First-principles data

We ran harmonic transition-state theory on rev-vdW-DF2 on the surface reaction Al(CH3CH(CH2)CH3)2F(ads) → Al(CH3CH(CH2)CH3)F(ads) + CH3CH(CH2)CH3(ads) on γ-TiAl(110) with Al termination (remark: this method missed its lab check on barriers) and found that its decadic logarithm of the forward rate coefficient in s⁻¹ at 200 °C is 11.3, its decadic logarithm of the forward rate coefficient in s⁻¹ at 300 °C is 11.6, its decadic logarithm of the forward rate coefficient in s⁻¹ at 400 °C is 11.8, its 300 °C reverse rate constant per site at unit coverages, log10(k/s⁻¹) is 10.6 and its log10 of the reactive sticking coefficient at 300 °C is 0.0.

When surface decomposition of SiBrCH3* to SiCH3* + Br* on the Si termination of tetragonal-phase MoSi2(112) is calculated with r²SCAN+rVV10//rev-vdW-DF2 (remark: not checked against measurements; the surface itself rearranges), the reaction energy with each species adsorbed separately is -0.39 eV.

We ran PBEsol ΔSCF on r²SCAN+rVV10 geometries on an N atom (bonded to 2 C and Zr) of intact adsorbed Zr(NMe2)4 on bare, unpassivated amorphous InGaZnO4 (θ = 0.86 nm⁻²) (remark: its lab check passed, but had no case like this; one small patch, and a learned potential made the glass; partly dissociated, with a bond stretched by over 18%) and found that its N 1s XPS peak position on a binding-energy scale zeroed at the adsorbate-free surface's vacuum level and calibrated with one measured line is 403.81 eV.

When the reaction OH* + OctSH → C8H17S* + H2O (OctSH = 1-octanethiol) on non-crystalline SiO2 with 4.1 surface OH groups per square nanometer (surface cell area 2.90 nm²) is calculated with optB88-vdW//r²SCAN+rVV10 (remark: not checked against measurements; one patch of a glass that a learned potential made; the slab has a lower form), the energy of the adsorbed products relative to the separated reactants is -0.93 eV, the energy of the separated products relative to the separated reactants is -0.36 eV and the by-product desorption energy is 0.57 eV.

When one K atom on free-standing 1L 1H-MoS2 with a 21.8°-misoriented 5-7 tilt boundary with Mo-Mo bonds (at the highest point of the minimum-energy path through the sheet) is calculated with r²SCAN+rVV10, the deformation energy of the sheet is 2.45 eV.

We ran ωB97X-D3(BJ) on gaseous SiOF⁺ (singlet, cation of: fluorooxosilicon) and found that its Hirshfeld atomic charge of Si is 1.23 e, its Hirshfeld atomic charge of O is -0.22 e and its Hirshfeld atomic charge of F is -0.02 e.

We ran DFT (r2SCAN) on an In atom (with a share of the trapped electrons; neighbours O at 2.14, 2.23, 2.23 and 2.54 Å; nearest metal Ga at 2.80 Å; 1.75 Å from the defect) at an O vacancy holding one H (charge -1; as H on metal; the missing O was bonded to 2 In and 1 Ga; nearest metals Ga at 1.5 Å, In at 1.7 Å, In at 2.3 Å, Ga at 3.8 Å and In at 3.9 Å) in amorphous mixed oxide of indium, gallium and zinc in the atomic proportions 2:1:1 (remark: a learned potential made the glass; metals trap two of the electrons, and in HSE06 such forms are almost never as stable as charge +1) and found that its number of s electrons gained within the atom's sphere on introducing the defect is 0.15.

When the gas-phase dissociation Ti(vinyl)Cl3 → TiCl3 + C2H3 is calculated with B2GP-PLYP-D3(BJ)//ωB97X-D3(BJ) (remark: not checked against measurements), the bond cleavage energy at 0 K is 2.73 eV.

When HfO2:Zr in the polar orthorhombic phase at 25% cation substitution, the dopants filling adjacent (100) cation planes in turn (0 GPa, relaxed Hf24Zr8O64 supercell, single domain, 1-axis on the long axis, 3-axis on the polarization vector as defined from cubic fluorite) is calculated with DFT (PBEsol) (remark: not checked against measurements), the stress-form piezoelectric constant (e33) is -1.39 C m⁻², the stress-form piezoelectric constant (e31) is -1.53 C m⁻², the stress-form piezoelectric constant (e32) is -1.50 C m⁻², the stress-form piezoelectric constant (e15) is -0.23 C m⁻² and the stress-form piezoelectric constant (e24) is 0.71 C m⁻².

We ran DFT (PBEsol) on diffusion of Nb-site Ag via Nb vacancies in Nb (path: the lowest for long-range travel) (remark: this method makes the host too soft in shear; a rival form or path lies close; this method missed its lab check) and found that its rate of change of the diffusion barrier with equibiaxial tensile strain in the (110) plane, lowest value over orientations is -68 meV/%, its strain derivative of the migration barrier for biaxial strain in the (110) plane (tensile positive), maximum over orientations is 57 meV/% and its strain sensitivity of the diffusion (migration) barrier, ∂Em/∂ε, uniaxial stress along [100], tension positive is -3 meV/%.

We ran DFT (PBEsol) on Y-doped tetragonal (P42/nmc) HfO2 with Y on 12.5% of cation sites and compensating vacancies on 3.12% of O sites (fully relaxed, single Hf28Y4O62 SQS) (remark: the same calculation in r2SCAN+rVV10 missed its lab check; the tetragonal cell is distorted, and is tetragonal only on average; the cell is held, and may deform if free) and found that its mean static dielectric constant at fixed strain is 30.1, its lowest eigenvalue of the clamped static dielectric tensor is 27.9, its intermediate principal value of the clamped static dielectric tensor is 30.4 and its largest principal static dielectric constant at fixed strain is 31.9.

We ran r²SCAN with semicore states on an O atom (bonded to 2 In and 1 Zn at 2.08 to 2.14 Å) in amorphous indium-zinc oxide (1:3 In:Zn) (no defects, quench #4) (remark: such values missed their lab check; a learned potential made the glass) and found that its C_Q(¹⁷O) is 4.21 MHz.

When an O atom (bonded to 1 Si at 1.61 Å and 1 W at 1.95 Å with an angle of 135°; 2.2 Å into the amorphous SiO2 from the electrode's outer plane) in a stack of amorphous SiO2 between W(110) electrodes with 1.8 more O per nm² is calculated with LAK ΔSCF on r²SCAN geometries (remark: atoms' shifts narrowly missed their lab check; one small model of the interface; the stack has a lower, rebuilt form; the oxide's binding energies are probably too high), the O 1s core-level binding energy referenced to EF and calibrated against one experimental peak is 530.96 eV.

We ran ωB97X-D3(BJ) on the bimolecular gas-phase abstraction [Cu(dmap)2] + H → [Cu(CH3N(CH3)CHCH(CH3)O)(dmap)] + H2 (dmap: 1-dimethylamino-2-propoxide) and found that its length of the first reactant's carbon–hydrogen bond undergoing reaction is 1.10 angstrom, its Mayer bond order of the first reactant's reacting carbon–hydrogen bond is 0.90, its net charge on the Cu atom in reactant 1 by Hirshfeld partitioning is 0.57 e and its q(C) at the reaction center of reactant 1 (Hirshfeld) is -0.04 e.

When cyclo[CH(CH2CH3)CH2CH2CH2CH2]* on Rh(211) is calculated with detailed balance with unit sticking on rev-vdW-DF2 (remark: this method missed its lab check on binding energies), the log10 of the thermal desorption rate constant k_des in s⁻¹ at 200 °C is 6.3, the log10 of the thermal desorption rate constant k_des in s⁻¹ at 300 °C is 8.2 and the log10 of the thermal desorption rate constant k_des in s⁻¹ at 400 °C is 9.4.

We ran scalar-relativistic LDA on an isolated pair of neutral S and Ni atoms (lowest electronic state found, relative to the separate atoms) (remark: not checked against measurements) and found that its pair interaction energy at an interatomic distance of 1.8 Å is -5.154 eV.

We ran harmonic transition-state theory on RPBE//rev-vdW-DF2 on HF_ads → F_ads + H_ads on the (111) surface of copper and found that its decadic logarithm of the forward rate coefficient in s⁻¹ at 200 °C is 1.6, its decadic logarithm of the forward rate coefficient in s⁻¹ at 300 °C is 3.3, its decadic logarithm of the forward rate coefficient in s⁻¹ at 400 °C is 4.5, its 300 °C reverse rate constant per site at unit coverages, log10(k/s⁻¹) is 5.9 and its log10 of the reactive sticking coefficient at 300 °C is -9.9.

We ran DD-r²SCAN on a Bi dopant on a Si site (BiSi) in beta-Si3N4 (lowest formation energy configuration for each q) (remark: not checked against measurements) and found that its relaxation volume in charge state -1 with the Fermi level at the valence band maximum is 10.6 Å³, its defect relaxation volume in charge state -1 at EF = E_CBM is 8.4 Å³, its formation energy shift per percent of tensile biaxial (001) strain, q = -1, at EF = EV is -405 meV/%, its strain derivative of the defect formation energy for uniaxial stress along [100] (tensile strain positive), charge state -1, EF at the VBM, minimum over defect orientations is -298 meV/% and its max. dE_f/dε over orientations (uniaxial stress ∥ [100], tensile ε > 0, q = -1, EF = E_VBM) is 42 meV/%.

When the exchange reaction NbF5(g) + AlH(CH3)2(g) → NbHF4(g) + Al(CH3)2F(g) is calculated with ωB97X-D3(BJ), the Nb–H internuclear separation for the new bond in the first-listed product is 1.73 angstrom, the Mayer's bond order for the new niobium-hydrogen bond in the first-listed product is 0.96, the Hirshfeld atomic charge of niobium in product 1 is 1.05 e, the Al-F distance (new bond, second product) is 1.67 angstrom, the Mayer bond order (MBO) of the newly formed Al–F bond in the second product is 1.06 and the net charge on Al in the second product from Hirshfeld population analysis is 0.65 e.

When the reaction CH2CHCH* → CH2CHC* + H* on Si-terminated PtSi(011) (axes b < a < c) is calculated with optB88-vdW//rev-vdW-DF2 (remark: the same calculation in rev-vdW-DF2 missed its lab check), the reaction barrier measured from the adsorbed reactant is 2.27 eV.

We ran LAK on r²SCAN geometries on a Zn atom (bonded to 5 O; 3.77 Å from the defect) at an O vacancy holding one H (charge +1; as H on metal; the missing O was bonded to 3 Ga; nearest metals Ga at 2.0 Å, Ga at 2.4 Å, Ga at 2.5 Å, Ga at 3.1 Å and Zn at 3.5 Å) in amorphous gallium-zinc oxide (5:1 Ga:Zn) (remark: such values missed their lab check; a learned potential made the glass) and found that its nuclear quadrupole coupling constant C_Q of ⁶⁷Zn is -18.5 MHz.

We ran TASK on r²SCAN geometries on GaAs (F-43m) with Ge on 6.25% of the As sites (1.4×10²¹ cm⁻³) (periodic array of neutral dopants, at the undoped r2SCAN lattice, no spin-orbit coupling) (remark: not checked against measurements) and found that its root-mean-square matrix element for hole scattering by dopants, multiplied by the cell volume, at wavevector transfer 0.78 Å⁻¹ and 0.29 eV from the band edge is 120 eV Å³.

When amorphous In-Ga-Sn oxide (In:Ga:Sn = 4:1:1) is calculated with DFT (r2SCAN) (remark: a learned potential made the glass; not checked against measurements), the share of linked metal-oxygen polyhedra that share a corner is 70 %, the share of linked metal-oxygen polyhedra that share an edge is 29 % and the share of linked metal-oxygen polyhedra that share a face is 1 %.

When the reaction Sc(C2H5)Cp2* → Sc(C2H4)Cp2* + H* on Al/Sc-terminated Al3Sc(111) is calculated with rev-vdW-DF2 (remark: this method puts whole depositions too far uphill), the reaction energy with each species adsorbed separately is -0.07 eV.

We ran HSE06 (relaxed in HSE06) on O interstitial in amorphous In-Ga-O (In:Ga = 1:1) (at a site where it rests at charge 0 as a peroxide ion, with O bonded to In at 2.24 Å, In at 2.39 Å, In at 2.63 Å, and O bonded to In at 2.13 Å, In at 2.17 Å, Ga at 2.34 Å) (remark: a learned potential made the glass; not checked against measurements, and a related check on crystals missed; the RPA puts such levels lower in energy; one site in one model) and found that its (2−/0) defect level below the bottom of the conduction band is 1.13 eV.

When SiClOCH(CH2N(CH3)2)(CH3)(a) fragmentation to SiOCH(CH2N(CH3)2)(CH3)(a) + Cl(a) on (111)-oriented NiSi2 with a terminating layer of Si is calculated with r²SCAN+rVV10//rev-vdW-DF2 (remark: the same calculation in rev-vdW-DF2 missed its lab check), the reaction barrier measured from the adsorbed reactant is 0.34 eV.

When pyridine adsorbed on bare β-Ga2O3(010) (coverage 0.73 per nm², intact) is calculated with r²SCAN+rVV10 (remark: the surface is metastable, as it has a lower form), the energy cost of deforming the surface to its adsorbed geometry is 0.43 eV, the distortion energy of the adsorbate, E_dist,ads is 0.04 eV, the E_int between the deformed adsorbate and surface is -2.64 eV and the ΔEc,nl on adsorption (nonlocal dispersion term) is -0.37 eV.

We ran r²SCAN+rVV10 on K-doped polar orthorhombic ZrO2 (Pca2₁) with K on 6.25% of cation sites and charge-compensating vacancies on 4.69% of O sites (at zero stress, single quasirandom Zr30K2O61 supercell without domain walls, tensor axes: 1 long axis, 3 along P (P = 0 in fluorite)) (remark: not checked against measurements; a more distorted form of the stress-free polar phase is lower) and found that its stiffness tensor element c44 is 76 GPa, its stiffness tensor element c55 is 75 GPa and its stiffness tensor element c66 is 98 GPa.

We ran r²SCAN + harmonic transition-state theory on F interstitial migration in TiSi2 (Cmcm) (along [001], the fastest diffusion direction) (remark: not checked against measurements; most of the impurity would be trapped at vacancies, so a measured diffusivity would be lower) and found that its log₁₀ D (D in m²/s) at 100 °C is -12.2, its log₁₀ D (D in m²/s) at 400 °C is -9.8, its log₁₀ D (D in m²/s) at 800 °C is -8.7, its Arrhenius activation energy Ea of diffusion at 400 °C is 0.40 eV and its log₁₀ of the diffusivity prefactor in m²/s at 400 °C is -6.8.

We ran optB88-vdW//rev-vdW-DF2 on H atom transfer from adsorbed CH3NH to the Si-terminated TaSi2(10-12) surface, leaving CH3N* (remark: not checked against measurements) and found that its reaction energy with each species adsorbed separately is -0.27 eV.

When a Si dopant on a Ni site (SiNi) in B2 AlNi (Pm-3m) is calculated with DFT (r2SCAN) (remark: not checked against measurements), the relaxation volume is 4.6 Å³, the dE_f/dε for biaxial strain in the (001) plane, tension positive is -37 meV/% and the formation energy change per unit tensile strain under [100] uniaxial stress is -11 meV/%.

We ran LAK on r²SCAN geometries on an O atom (bonded to 1 In, 1 Ga and 2 Zn; 3.16 Å from the defect) at an O vacancy holding one H (charge -1; as H on metal; the missing O was bonded to 2 In, 1 Ga and 1 Zn; nearest metals Ga at 1.9 Å, Zn at 1.9 Å, In at 2.1 Å, In at 2.3 Å and In at 3.7 Å) in amorphous mixed oxide of indium, gallium and zinc in the atomic proportions 3:1:2 (remark: such values missed their lab check; a learned potential made the glass; metals trap two of the electrons, and in HSE06 such forms are almost never as stable as charge +1; the sign means little, as η is near 1) and found that its C_Q(¹⁷O) is 2.96 MHz.